crystal, symmetry, method, E_form [eV atom⁻¹]
GaO3Sc, #155, r²SCAN, -2.91